rev-vdW-DF2 predicts that the transition state for diffusion of H into the Al-terminated θ-CuAl2(001) surface (1.4 hydrogen atoms nm⁻², on the path linking the energetically preferred shallow (≤ 2.15 Å) and deeper (2.15–5 Å) subsurface positions) has a height of H above the clean surface's top atoms of -2.77 Å, a distance from H to the nearest Al of 1.69 Å and a Bader charge of H of -0.93 e.
rev-vdW-DF2 gives atomic H on the ferromagnetic Ni(111) surface (the most weakly bound atom of an adsorbed layer of 14.7 H atoms/nm² (7 per cell), with the others left on the surface, most stable site) a height of H above the clean surface's top atoms of 0.94 Å, a distance from H to the nearest Ni of 1.66 Å, a distance from H to the nearest other H of the layer of 2.47 Å, a Bader charge of H of -0.19 e and a change in the slab's magnetic moment of -3.7 μB.